At the B2GP-PLYP-D3(BJ)//ωB97X-D3(BJ) level, the gas-phase ion-pair formation e⁻ + CF2Cl2 → CFCl2⁺ + F⁻ + e⁻ (remark: not checked against measurements) shows a thermodynamic threshold (T = 0 K) of 9.60 eV.

According to r2SCAN + transition-state theory with a kT/h prefactor, vacant O site near the boundary between non-crystalline HfO₂ and non-crystalline Al₂O₃ (1.9 Å into the amorphous Al2O3 from interface 1, total charge +2, reaction: H in the O vacancy + H on a nearby anion → the vacancy + H2) (remark: one path at one site in one model; not checked against measurements) has a log10 kf (kf in s⁻¹, ZPE-corrected) at 125 °C of 8.7 and a log10 kf (kf in s⁻¹, ZPE-corrected) at 400 °C of 10.6.

According to HSE06, La/V co-doped tetragonal ZrO₂ (P42/nmc) with 6.25% La and 6.25% V on the cation sites (zero stress, one Zr₂₈La₂V₂O₆₄ special quasirandom structure (SQS)) (remark: not checked against measurements; the tetragonal cell is distorted, and is tetragonal only on average) has a shortest pseudocubic lattice parameter of 5.110 Å, an intermediate-length cell edge in the pseudocubic setting of 5.140 Å and a longest cell edge in the pseudocubic setting of 5.229 Å.

According to RPBE ΔSCF on r2SCAN+rVV10 geometries, a C atom (bonded to 2 H and C, and to 3 Ru of the surface) of intact adsorbed (2,4-dimethylpentadienyl)(ethylcyclopentadienyl)ruthenium on bare Ru(0001) surface (coverage 0.99 × 10¹⁴ cm⁻²) (remark: not checked against measurements; partly dissociated, with a bond stretched by over 18%) has a core-level C 1s binding-energy shift (relative to C bonded to 2 H, C and Ru in gaseous Ru(EtCp)(dmpd), after adding the adsorbate-free surface's work function) of 0.68 eV.

At the ωB97M-V//ωB97X-D3(BJ) level, the gas-phase dissociative electron attachment e⁻ + Ir(MeCp)2 → Ir(MeCp) + MeCp⁻ (remark: not checked against measurements) shows a thermodynamic threshold (T = 0 K) of 3.04 eV.

According to LAK on r2SCAN geometries, an O atom (bonded to 2 In and 2 Zn at 1.91 to 2.43 Å) in a-InGaZnO (In:Ga:Zn = 2:1:3) (quenched sample no. 1, free of defects) (remark: such values missed their lab check; a learned potential made the glass) has an oxygen-17 quadrupolar coupling C_Q of -1.40 MHz.

At the r²SCAN level, the interstitial-substitutional C-Cl pair (Cl on the Cu site) in copper (Cu) (space group Fm3̄m) (108-site supercell, pair separation 3.93 Å, 1 common host neighbor, C coordinated by 6 Cu) shows an excess relaxation volume of the pair over the two separated defects combined of 0.2 Å3, a maximum displacement d_max of the host atoms of 0.17 Å, a q_Bader(C) of -0.93 e, a shortest C-Cu interatomic distance of 1.89 Å, a q_Bader(Cl) of -0.61 e and a shortest Cl-Cu interatomic distance of 2.48 Å.

According to HSE06, a Sb_Si center in β-silicon nitride (spin state with total moment 0 μB for defect charge -1 and 1 μB for defect charge -2) (remark: it has rearranged away from the named sites; such barriers missed their lab check, and real ones can be far lower) has an Eb,n (classical, CC diagram, q = -1 before capture) of 0.02 eV and an Eb (Marcus), electron capture, q = -1 of 0.02 eV.